At the DFT-PBEsol level, BeTe [F-43m, no. 216] (-1.5% strain applied along the [110] axis) shows a lowest zone-center optical phonon frequency (negative if imaginary) of 474.6 1/cm, a Tr(κ_L)/3 at 300 K of 85.91 W/(m·K) and a lattice thermal conductivity (κ_xx + κ_yy + κ_zz)/3 at 300 K with one isotope per element of 170.8 W/(m·K).
At the DFT (LDA) level, Cd₄MgSe₅TeZn [Cm, no. 8] (ε_biax = -2% in the (001) plane) shows a strain energy per atom of 4.827 meV atom⁻¹ and a mean in-plane stress σ_∥ (positive = tensile) of -1.449 GPa.
At the DFT-PBEsol level, Pb₅Se₇ [C2/m, no. 12] shows a bulk modulus K of 38 GPa.
According to HSE12, Y3Sc2InN6 [P4/mmm] has a calculated VBM–CBM gap of 1.56 eV.